First-principles data

| Formula | Symmetry | Functional | Result |
|---|---|---|---|
| Ge2Sn3 | #160 | PET-MAD-S 1.6 (machine-learned potential) | VRH shear modulus G 21.09 GPa; E_Hill 55.07 GPa; c11 77.99 GPa; c12 34.21 GPa; c13 28.36 GPa; c33 87.87 GPa |
| La2PdCu | Fm-3m | MACE-MPA-0 (machine-learned potential) | VRH shear modulus G 15.89 GPa; E_Hill 43.43 GPa; c11 78.80 GPa; c12 41.79 GPa; c44 14.36 GPa; ν_H 0.366 |
| MgCdHg2S4 | #121 | PET-OMAD-S (machine-learned potential) | VRH shear modulus G 16.51 GPa; E_Hill 45.26 GPa; c11 71.29 GPa; c12 52.67 GPa; c13 52.13 GPa; c33 68.08 GPa |
| MgSn2As2 | Cmc21 | MACE-MPA-0 (machine-learned potential) | VRH shear modulus G 6.51 GPa; E_Hill 18.38 GPa; ν_H 0.411; polycrystalline P-wave velocity 2.851 km/s; aggregate shear-wave velocity V_S 1.107 km/s; Debye temperature (elastic) 126.6 K |